First-principles data

| crystal | space group | system | theory | remark | result |
|---|---|---|---|---|---|
| HfSi | Pnma | Hf-Si divacancy | r2SCAN + transition-state theory with r2SCAN vibrations | this method missed its lab check on diffusion in compounds; a lower path may exist | log₁₀ of the defect's own diffusivity parallel to a (cm²/s, not multiplied by defect concentration) at 300 °C -21.0 |
| bare Cu(111) | - | ordered monolayer of the amine C18H39N (R-NH2 → RNH2*, R = octadecyl), 5.21 molecules per nm², 2 per cell | r2SCAN+rVV10 on rev-vdW-DF2 geometries | this kind of calculation missed its lab check; such changes were mostly too negative | work function change upon coating -3.06 eV |
| wurtzite GaN with Li on 16.7% of the cation sites and Nb on 16.7% of the cation sites | - | stress-free, one quasi-random Ga32Li8Nb8N48 cell | r2SCAN+rVV10 | not checked against measurements; the gap is narrow, which makes responses unsure | electromechanical coupling coefficient k_t² 3.9 % |
| IGZO | P2/m, monoclinic | Sn–vacancy defect pair (Sn_In–V_Zn), Ga and Zn ordered in rows, charge 0, spin 1/2, on the In site with 6 O at a mean 2.19 Å, about C1 symmetry, nucleus: O with 2 Ga at 1.87 to 2.17 Å and 2 Zn at 2.00 to 2.02 Å, 2.53 Å from the atom with the most spin | r2SCAN on HSE06 geometries | this charge is never the stable one | eQV_zz/h at the ¹⁷O nucleus -2.71 MHz; Voronoi spin population of the atom 0.094 electrons |
| amorphous TiO2 with 4.1 OH per nm² | - | reaction O-H* + MoCl5 → O-MoCl4* + HCl at a full inhibitor layer of ethanol (bound by EtOH + OH* → C2H5O* + H2O; 4.1 per nm²), less one molecule per cell,, 1.46 nm² cell | rev-vdW-DF2//r2SCAN+rVV10 | not checked against measurements; one patch of a glass that a learned potential made; other bonds change too | E(separated products) − E(separated reactants) 0.14 eV |
| amorphous Al2O3 between Mo(110) electrodes | - | O atom (bonded to 3 Al at 1.76 to 1.82 Å; 4.9 Å into the amorphous Al2O3 from the electrode's outer plane) in a stack | LAK ΔSCF on r2SCAN geometries | atoms' shifts narrowly missed their lab check; one small model of the interface; the stack has a lower, rebuilt form; the shift's zero is unsure by a few tenths of an eV | O 1s peak shift toward higher binding energy from the average position in a-Al2O3 at 3 to 5.5 Å from the metal surface 0.66 eV |
| TiCl4 on the mixed nitrogen/titanium-terminated TiN (100) surface | - | - | detailed balance with unit sticking on optB88-vdW//rev-vdW-DF2 | the same calculation in rev-vdW-DF2 missed its lab check on binding energies | log₁₀ of the desorption rate coefficient in s⁻¹ at 200 °C -23.6; log₁₀ of the desorption rate coefficient in s⁻¹ at 300 °C -16.4; log₁₀ of the desorption rate coefficient in s⁻¹ at 400 °C -11.3 |
| zinc-blende gallium phosphide | - | gallium–phosphorus divacancy (V_Ga–V_P), charge +2, spin 1, about Cs symmetry, nucleus: Ga with 4 P at 2.35 to 2.37 Å, 4.43 Å from the atom with the most spin, mean of 2 alike | PBEsol on HSE06 geometries | - | Voronoi spin population of the atom 0.008 electrons |
| Si(100)-2×1 slab with one OH on every dimer atom on one side of the row and one H on every dimer atom on the other | - | reaction O-H* + MgCp2 → O-Mg(C5H5)* + CpH (first ligand exchange), 1.18 nm² cell | r2SCAN+rVV10 | - | length of the new magnesium–oxygen bond in the reaction product 1.88 Å |
| wurtzite AlN with 33.3% In on the cation sublattice | - | (0001) film at -3% biaxial strain, one quasi-random Al32In16N48 cell, uniform polarization reversal through the layered hexagonal structure | LDA | not checked against measurements | switching barrier E_b 688.4 meV per formula unit; energy of the polarization-reversed state with respect to the starting state, for a fixed dopant arrangement -0.2 meV per formula unit; ferroelectric polarization P_s along c, half of the total reversal 2P_s 142.5 μC/cm2 |
| polar orthorhombic zirconia | - | Ni-for-Zr substitution (Ni_Zr), with the pure elements as reservoirs | r2SCAN with HSE06 band edges | not checked against measurements | formation energy for E_F in the middle of the band gap 8.30 eV; preferred defect charge q with the electron chemical potential at mid-gap -2 e |
| gas-phase electron-impact dissociative ionization Si(NCO)2 + e⁻ → NCO⁺ + Si(NCO) + 2e⁻ | - | - | ωB97M-V//ωB97X-D3(BJ) | not checked against measurements | thermochemical reaction threshold ΔE(0 K) 16.45 eV |
| alpha-alumina | R-3c, rhombohedral | Cl–vacancy defect pair (Cl_O–V_Al), charge +1, spin 1/2, about C1 symmetry | HSE06 | the ground state is unsure | sum of Al atomic spin populations 0.00 electrons; sum of Cl atomic spin populations 0.18 electrons; sum of O atomic spin populations 0.82 electrons |
| zinc-blende aluminum arsenide | F-43m, cubic | P-for-Al substitution (P_Al) | HSE06 | - | r_min(P–As), charge state q = -1 2.40 Å; magnitude of the P displacement from its lattice site for defect charge -1 1.15 Å |
| aminated monoclinic HfO2(001) (bridging NH2: 3.8 nm⁻², bridging OH: 3.8 nm⁻²) | - | S atom (bonded to H and C, and to Hf of the surface; accepting an H bond from N) of intact adsorbed EtSH, coverage 0.95 per nm² | HSE06 ΔSCF on r2SCAN+rVV10 geometries | its lab check passed, but had no case like this; the surface is metastable, as it has a lower form | E_B(S 2p3/2) (adsorbate-free surface E_vac = 0, calibrated to one experimental line) 168.63 eV |
| Ge monovacancy in the vicinity of the Si0.75Ge0.25(001)/SiO2 interface with Si0.75Ge0.25 epitaxially strained to Si | - | 6.3 Å into the Si0.75Ge0.25 from interface 1, at a site bonded to 1 Ge + 3 Si | HISS | one site in one model; the same calculation in HSE06 missed its lab check | Fermi level position above the Si0.75Ge0.25 VBM where the stable charge state changes between 0 and -1 0.52 eV |